Simulation summary

Compound & Space group & Case & Method & Quadrupolar coupling constant CQ of ¹¹⁵In [MHz] & Nuclear quadrupole coupling asymmetry η & Integrated spin magnetization in the atom's Voronoi volume [electrons] & Integrated s spin density inside the atomic PAW sphere [electrons] & PAW-sphere p spin population of the atom [electrons] \\
\hline
bixbyite In2O3 & Ia-3 & Mo on In's site next to interstitial F, charge +1, spin 1/2, on the In site with 6 O at a mean 2.19 Å, about C1 symmetry, nucleus: In with 6 O at 2.16 to 2.25 Å, 3.42 Å from the atom with the most spin & HSE06 hybrid DFT & 172 & 0.25 & 0.006 & 0.005 & 0.002 \\